| Compound | Symmetry | System | Functional | Remark | Result |
|---|---|---|---|---|---|
| Ir3 Si1 | I4/mcm | - | DFT (r2SCAN) | - | DOS within ~0.4 eV of EF 0.539 states/eV per atom |
| Bi5S8 | F-43m | neutral Bi vacancy (6-fold site), 26-atom cell | DFT (r2SCAN) | - | DOS within ~0.4 eV of EF 0.547 states/eV per atom |
| Cu2 O2 Sr1 | I41/amd | Sr-site Ti (Ti_Sr), 1/6 substitution | DD-r²SCANH | - | calculated energy gap between occupied and unoccupied states 1.048 eV |
| Mg1 Na1 O2 Rb1 | - | slab cut parallel to the (001) plane, thickness t ≈ 9 Å (ordered-cell indices), K substitution at the outermost Rb sites | hybrid DFT (HSE06) | - | valence band maximum below the vacuum level 4.45 eV |
| RuPt2Ni2Al5 | P4mm | (110) surface, 6.4 Å film | HSEsol+SOC | doubtful | DOS within ~0.2 eV of EF 0.317 states/eV per atom |
| C4 Ga1 V8 | P-1 | neutral antisite Ga on the vanadium sublattice (Ga_V) (site 1 of 4), vs. pure elements, 26 atoms/cell | DFT (PBEsol) | - | E_f 2.44 eV |
| Ir1 W1 | - | slab cut parallel to the (110) plane, slab thickness ca. 8 Å, Miller indices {100} in the underlying cubic lattice, Co substitution at the outermost Ir positions | DFT (PBEsol) | - | net spin moment 0.06 Bohr magnetons per atom |
| HfAuAg | P4/mmm | (110) surface, 5.0 Å film | SOGGA | - | work function Φ 4.43 eV |
| Ag1 F4 Na1 | Fmmm | Na-site Mg (Mg_Na), 1/4 substitution | DFT (PBEsol) | doubtful: it relaxed to a cell whose proportions differ from the given one's by over 8% | net magnetic moment of the simulation cell (spin only) 0.778 μ_B; largest single-site spin moment (m_max) 0.166 μ_B |
| P1 Pd1 Sm1 | P63/mmc | (11-20) surface plane, film thickness 6.2 Å | DFT (PBEsol) | - | DOS within ~0.2 eV of EF 3.082 states/eV per atom; DOS spin polarization near EF 79.10 %; largest single-site spin moment (m_max) 5.518 μ_B |
| PtNi2Si3 | R3m | (11-20) surface, 3.7 Å film | MS0 | - | DOS within ~0.2 eV of EF 0.623 states/eV per atom |
| Cu5 Mg1 | F-43m | Mg-site Zn (Zn_Mg), 1/4 substitution | SevenNet-l3i5 (machine-learned potential) | - | substitution energy E_sub 0.54 eV |
| As1 In4 P1 Sb2 | I-4 | - | DFT (LDA) | - | volume per atom 29.3 Å^3/atom |
| Eu1 Ge1 Li2 S4 | I-42m | (100) surface plane, film thickness 13.0 Å | hybrid DFT (HSE06) | - | valence band maximum below the vacuum level 5.93 eV |
| tristrontium dibismuthide | R-3c | - | MACE-MPA-0 (machine-learned potential) | - | formation energy from the elements -0.81 eV/atom |
| Ni8 Zn3 Zr1 | P3m1 | - | hybrid DFT (HSE06) | - | DOS within ~0.4 eV of EF 0.552 states/eV per atom |
| I3 Sc2 | C2/m | neutral I vacancy (V_I) (site 1 of 3), 30-atom supercell, Sc-rich conditions | DFT (LDA) | doubtful: it includes the strain energy of another functional's geometry | E_f 1.26 eV |
| Bi2 Ge3 O9 | P63/m | Ge-site Ir (Ir_Ge), 1/6 substitution | mTASK | - | calculated largest spacing between adjacent energy levels near the Fermi level 1.381 eV; calculated energy gap between occupied and unoccupied states 1.381 eV |
| Al1 Fe1 Hf1 Rh1 | - | slab cut parallel to the (110) plane, ~9 Å thick, outermost Al replaced by Tl | DFT (PBEsol) | - | work function Φ 4.28 eV |
| Rh1 Ti2 | I4/mmm | Rh-site Ru (Ru_Rh), 1/9 substitution | r²SCAN+SOC | doubtful | substitution energy E_sub 0.23 eV |
| As1 K4 P1 Zn1 | R3m | - | DFT (PBEsol) | - | bulk modulus 17 GPa |
| Ga1 In5 P6 | P3m1 | neutral In vacancy (V_In) (site 3 of 5), calculated in a cell of 36 atoms | DFT (r2SCAN) | - | mean outward displacement of first-shell atoms from the defect site -0.161 Å; maximum change in position of a host atom 0.243 Å |
| Ti1 Zn6 | R-3m | neutral Zn vacancy (V_Zn) (next to 1 Ti and 10 Zn), calculated in a cell of 28 atoms | HSEsol | - | DOS within ~0.4 eV of EF 0.334 states/eV per atom |
| As1 Pd1 Y1 | Pnma | - | MS0 | - | volume per atom 18.9 Å^3/atom |
| Bi1 La2 Sb1 Te2 | P-4m2 | neutral antisite Bi on the Te sublattice (Bi_Te), vs. pure elements, 24 atoms/cell | DFT (r2SCAN) | - | E_f 2.18 eV |
| Ag3 Pt1 | - | slab cut parallel to the (010) plane, slab thickness ca. 8 Å, Miller indices {110} in the underlying cubic lattice, Au substitution at the outermost Ag positions | hybrid DFT (HSE06) | - | work function Φ 5.02 eV |
| Na3Sr3La3O2F16 | P1 | middle pair | DFT (r2SCAN) | - | net magnetic moment of the simulation cell (spin only) 2 μ_B; largest single-site spin moment (m_max) 0.910 μ_B; pair interaction energy E_int (negative values indicate attraction) 0.002 eV |
| Pt2CuGa | I4/mmm | - | DFT (LDA) | - | calculated Eg 0.00 eV |
| Hf4 S1 Se9 Zr1 | P3m1 | neutral antisite Zr on the Hf sublattice (Zr_Hf) (site 3 of 4), vs. pure elements, 45 atoms/cell | r²SCAN+D3(BJ) | - | E_f -0.07 eV |
| SrPt2ZnIn | I-4m2 | - | HSE12s | - | DOS within ~0.4 eV of EF 0.360 states/eV per atom |
| Nb1 Ni3 | - | slab cut parallel to the (0001) plane, ~13 Å thick, outermost Nb replaced by Ta | hybrid DFT (HSE06) | - | DOS within ~0.2 eV of EF 0.319 states/eV per atom |
| orthorhombic perovskite lanthanum gallium oxide | - | La-site Nb (Nb_La), 1/8 substitution | DFT (PBEsol) | - | substitution energy E_sub 6.21 eV |